Computed values

Al₃AsSb₂ (#6), substitutional Mg impurity at the Al site (site 4 of 6), 1 in 12 | rSCAN (remark: doubtful: it includes the strain energy of another functional's geometry) | substitution energy: 0.31 eV
Na2PtTe2 (Cmc21), P substituting for Te (5-fold site), 1 in 12 | r2SCAN | substitution energy: 1.09 eV
NiAu3 (C2/m), Pd substituting for Ni, 1 in 8 | optB88-vdW (remark: doubtful: it includes the strain energy of another functional's geometry) | substitution energy: -0.55 eV
kesterite Cu₂ZnSnS₄, substitutional Ta impurity at the Zn site, 1 in 5 | HSE06 (remark: doubtful: it includes the strain energy of another functional's geometry) | substitution energy: 2.40 eV